According to PBEsol, AlN (P63mc) (wurtzite structure, under a constant hydrostatic tension of 2 GPa, in tension along [0001], other stresses relaxed, stress and strain counted from the hydrostatic state) (remark: not checked against measurements) has an ideal tensile strength (first peak of the true stress) of 38.6 GPa and an engineering tensile strain at the peak stress of 15.8 %.
According to ωB97X-D3(BJ), gaseous Cu(thd)⁻ (doublet, anion of: (2,2,6,6-tetramethyl-3,5-heptanedionato)copper) has a shortest Cu-O distance (center to ligand) of 2.103 Å, a longest Cu-O distance (center to ligand) of 2.108 Å and a O-Cu-O angle of 88 degrees.